DFT results

polar orthorhombic (Pca21) Hf0.5Zr0.5O2 with Cd on 9.38% of the cation sites and compensating vacancies on 4.69% of the O sites, stress-free, one quasi-random Zr15Hf14Cd3O61 cell, single domain, axis 1 the long one and 3 along the polarization as counted from fluorite
functional: hybrid DFT (HSE06)
remark: not checked against measurements; the polar phase is strongly distorted; a more distorted form of the stress-free polar phase is lower
d<sub>31</sub>: 2.8 pm/V
d<sub>32</sub>: -4.0 pm/V
d<sub>15</sub>: 16.1 pm/V
d<sub>24</sub>: 18.0 pm/V